Calculations on scheelite-type praseodymium arsenate with DFT-r2SCAN yield a lattice thermal conductivity in its best direction at 300 K by the Boltzmann equation in r2SCAN of 9.10 W/(m K). Calculations on wolframite-type magnesium tungstate with DFT-r2SCAN yield a lattice thermal conductivity in its best direction at 300 K by the Boltzmann equation in r2SCAN of 10.25 W/(m K). With DFT-r2SCAN, we obtain for Zn₇MgO₈ (P3m1, #156) (temperature: 300) a lattice thermal conductivity in its best direction at 300 K by the Boltzmann equation in r2SCAN of 32.14 W/(m K), a mean lattice thermal conductivity with one isotope of each element at 300 K by the Boltzmann equation in r2SCAN of 31.13 W/(m K), a share of the heat-carrying phonons' scattering that is by four-phonon collisions at 300 K by the Boltzmann equation in r2SCAN of 10.1 %, a free path beyond which half of the heat is carried at 300 K by the Boltzmann equation in r2SCAN of 151.8 nm, a lattice thermal conductivity along a at 300 K by the Boltzmann equation in r2SCAN of 27.14 W/(m K) and a lattice thermal conductivity along b at 300 K by the Boltzmann equation in r2SCAN of 27.14 W/(m K). With DFT-r2SCAN, we obtain for Al₂SiO₅ (I4₁/amd, #141) a lattice thermal conductivity in its best direction at 300 K by the Boltzmann equation in r2SCAN of 23.87 W/(m K). Calculations on GaZn₂O₂N (P6₃mc, #186) (temperature: 300, grain: 20) with DFT-r2SCAN yield a lattice thermal conductivity in its best direction at 300 K by the Boltzmann equation in r2SCAN of 52.84 W/(m K), a mean lattice thermal conductivity with one isotope of each element at 300 K by the Boltzmann equation in r2SCAN of 51.50 W/(m K), a share of the heat-carrying phonons' scattering that is by four-phonon collisions at 300 K by the Boltzmann equation in r2SCAN of 8.1 %, a free path beyond which half of the heat is carried at 300 K by the Boltzmann equation in r2SCAN of 196.4 nm, a lattice thermal conductivity along a at 300 K by the Boltzmann equation in r2SCAN of 52.84 W/(m K) and a lattice thermal conductivity along b at 300 K by the Boltzmann equation in r2SCAN of 52.84 W/(m K). Calculations on CaSc2O4 (Pnma) with DFT-r2SCAN yield a lattice thermal conductivity in its best direction at 300 K by the Boltzmann equation in r2SCAN of 11.16 W/(m K). Calculations on 4H-silicon carbide with DFT-r2SCAN yield a lattice thermal conductivity in its best direction at 300 K by the Boltzmann equation in r2SCAN of 429.34 W/(m K). With DFT-r2SCAN, we obtain for Na3SbO4 (P2/c) a lattice thermal conductivity in its best direction at 300 K by the Boltzmann equation in r2SCAN of 4.08 W/(m K). With DFT-r2SCAN, we obtain for GaIn₂Cu₃Se₆ (C2, #5) a lattice thermal conductivity in its best direction at 300 K by the Boltzmann equation in r2SCAN of 5.83 W/(m K). With r²SCAN+rVV10, we obtain for pyroxene-type GaBiO₃ a lattice thermal conductivity in its best direction at 300 K by the Boltzmann equation in r2SCAN of 3.74 W/(m K). With r²SCAN+rVV10, we obtain for SnP₂S₆ (R3, #146) a lattice thermal conductivity in its best direction at 300 K by the Boltzmann equation in r2SCAN of 7.57 W/(m K). Calculations on magnesium orthotellurate (R-3, #148) with DFT-r2SCAN yield a lattice thermal conductivity in its best direction at 300 K by the Boltzmann equation in r2SCAN of 8.42 W/(m K). With r²SCAN+rVV10, we obtain for zincblende aluminum phosphide a lattice thermal conductivity in its best direction at 300 K by the Boltzmann equation in r2SCAN of 105.68 W/(m K). Calculations on GeSiO₄ (P3₁21, #152) (temperature: 300) with DFT-r2SCAN yield a lattice thermal conductivity in its best direction at 300 K by the Boltzmann equation in r2SCAN of 9.23 W/(m K), a mean lattice thermal conductivity with one isotope of each element at 300 K by the Boltzmann equation in r2SCAN of 6.31 W/(m K), a share of the heat-carrying phonons' scattering that is by four-phonon collisions at 300 K by the Boltzmann equation in r2SCAN of 22.9 %, a free path beyond which half of the heat is carried at 300 K by the Boltzmann equation in r2SCAN of 39.5 nm, a lattice thermal conductivity along a at 300 K by the Boltzmann equation in r2SCAN of 4.78 W/(m K) and a lattice thermal conductivity along b at 300 K by the Boltzmann equation in r2SCAN of 4.78 W/(m K). With DFT-r2SCAN, we obtain for orthorhombic barium metaniobate (C222₁, #20) a lattice thermal conductivity in its best direction at 300 K by the Boltzmann equation in r2SCAN of 2.31 W/(m K). Calculations on BiSbO₅ (P2₁2₁2₁, #19) with DFT-r2SCAN yield a lattice thermal conductivity in its best direction at 300 K by the Boltzmann equation in r2SCAN of 2.59 W/(m K). With r²SCAN+rVV10, we obtain for CuBaSiTe₃ (Pc, #7) a lattice thermal conductivity in its best direction at 300 K by the Boltzmann equation in r2SCAN of 0.50 W/(m K). Calculations on Be2TeS (I-42d) with DFT-r2SCAN yield a lattice thermal conductivity in its best direction at 300 K by the Boltzmann equation in r2SCAN of 34.61 W/(m K) and a rise in the lattice thermal conductivity in r2SCAN at 300 K with one isotope of each element of 15.3 %. With DFT-r2SCAN, we obtain for Ta₂Zn₄O₉ (P-3c1, #165) a lattice thermal conductivity in its best direction at 300 K by the Boltzmann equation in r2SCAN of 3.10 W/(m K). Calculations on RbSb₂Se₄ (P-1, #2) with DFT-r2SCAN yield a lattice thermal conductivity in its best direction at 300 K by the Boltzmann equation in r2SCAN of 0.68 W/(m K). Calculations on ScTe5 (P-1) (temperature: 300) with r²SCAN+rVV10 yield a lattice thermal conductivity in its best direction at 300 K by the Boltzmann equation in r2SCAN of 1.06 W/(m K), a mean lattice thermal conductivity with one isotope of each element at 300 K by the Boltzmann equation in r2SCAN of 0.75 W/(m K), a share of the heat-carrying phonons' scattering that is by four-phonon collisions at 300 K by the Boltzmann equation in r2SCAN of 10.1 %, a free path beyond which half of the heat is carried at 300 K by the Boltzmann equation in r2SCAN of 20.0 nm, a lattice thermal conductivity along a at 300 K by the Boltzmann equation in r2SCAN of 0.66 W/(m K) and a lattice thermal conductivity along b at 300 K by the Boltzmann equation in r2SCAN of 0.90 W/(m K). With DFT-r2SCAN, we obtain for SnCdCu₂TeS₃ (Cm, #8) (temperature: 300) a lattice thermal conductivity in its best direction at 300 K by the Boltzmann equation in r2SCAN of 4.74 W/(m K), a mean lattice thermal conductivity with one isotope of each element at 300 K by the Boltzmann equation in r2SCAN of 4.52 W/(m K), a share of the heat-carrying phonons' scattering that is by four-phonon collisions in r2SCAN at 300 K of 17.7 %, a free path beyond which half of the heat is carried at 300 K by the Boltzmann equation in r2SCAN of 116.4 nm, a lattice thermal conductivity along a at 300 K by the Boltzmann equation in r2SCAN of 4.67 W/(m K) and a lattice thermal conductivity along b at 300 K by the Boltzmann equation in r2SCAN of 4.74 W/(m K). With DFT-r2SCAN, we obtain for high-temperature clinoenstatite (magnesium metasilicate) (C2/c, #15) a lattice thermal conductivity in its best direction at 300 K by the Boltzmann equation in r2SCAN of 12.14 W/(m K). Calculations on Ba4HfO6 (R-3c) with DFT-r2SCAN yield a lattice thermal conductivity in its best direction at 300 K by the Boltzmann equation in r2SCAN of 2.99 W/(m K). Calculations on chalcopyrite ZnSiAs2 (I-42d) with DFT-r2SCAN yield a lattice thermal conductivity in its best direction at 300 K by the Boltzmann equation in r2SCAN of 22.60 W/(m K) and a share of the lattice thermal conductivity in r2SCAN at 300 K that is left in grains of 50 nm of 26.5 %. Calculations on AlInAg₂O₄ (P-3m1, #164) with DFT-r2SCAN yield a lattice thermal conductivity in its best direction at 300 K by the Boltzmann equation in r2SCAN of 18.05 W/(m K) and a rise in the lattice thermal conductivity in r2SCAN at 300 K with one isotope of each element of 0.81 %. Calculations on AgMgGaSe3 (Cc) (temperature: 300) with DFT-r2SCAN yield a lattice thermal conductivity in its best direction at 300 K by the Boltzmann equation in r2SCAN of 1.56 W/(m K), a mean lattice thermal conductivity with one isotope of each element at 300 K by the Boltzmann equation in r2SCAN of 1.37 W/(m K), a share of the heat-carrying phonons' scattering that is by four-phonon collisions at 300 K by the Boltzmann equation in r2SCAN of 22.9 %, a free path beyond which half of the heat is carried at 300 K by the Boltzmann equation in r2SCAN of 77.2 nm, a lattice thermal conductivity along a at 300 K by the Boltzmann equation in r2SCAN of 1.35 W/(m K) and a lattice thermal conductivity along b at 300 K by the Boltzmann equation in r2SCAN of 1.17 W/(m K). Calculations on WLu₆O₁₂ (R-3, #148) with DFT-r2SCAN yield a lattice thermal conductivity in its best direction at 300 K by the Boltzmann equation in r2SCAN of 4.87 W/(m K). Calculations on PdTeBrCl (P-1, #2) with r²SCAN+rVV10 yield a lattice thermal conductivity in its best direction at 300 K by the Boltzmann equation in r2SCAN of 3.40 W/(m K). With r²SCAN+rVV10, we obtain for CdAlSbTe (R3m) a lattice thermal conductivity in its best direction at 300 K by the Boltzmann equation in r2SCAN of 9.03 W/(m K). Calculations on Hf3SnO8 (P1) (temperature: 300) with DFT-r2SCAN yield a lattice thermal conductivity in its best direction at 300 K by the Boltzmann equation in r2SCAN of 7.35 W/(m K), a mean lattice thermal conductivity with one isotope of each element at 300 K by the Boltzmann equation in r2SCAN of 6.82 W/(m K), a share of the heat-carrying phonons' scattering that is by four-phonon collisions at 300 K by the Boltzmann equation in r2SCAN of 3.8 %, a free path beyond which half of the heat is carried at 300 K by the Boltzmann equation in r2SCAN of 44.3 nm, a lattice thermal conductivity along a at 300 K by the Boltzmann equation in r2SCAN of 7.31 W/(m K) and a lattice thermal conductivity along b at 300 K by the Boltzmann equation in r2SCAN of 7.18 W/(m K). With DFT-r2SCAN, we obtain for germanium a lattice thermal conductivity in its best direction at 300 K by the Boltzmann equation in r2SCAN of 62.39 W/(m K).